DFT results

Formula	Case	Theory	Remark	Harmonic wavenumber [cm-1]
α-cristobalite SiO2(101) with 4.9 single silanols per nm²	band of the symmetric Hf-O stretch of O bonded to C and Hf (mixed with the O-C stretch of CH3 bonded to O; one mode per cell) at the reacting site before the step O-Hf(OMe)3* + H2O → O-Hf(OH)(OMe)2* + MeOH (earlier: Hf(OMe)4 monomer binds at O-H and loses OMe as MeOH), 1.6 nm² cell	rev-vdW-DF2	such values missed their lab check in r2SCAN+rVV10; less sure, as it couples to atoms that were held	494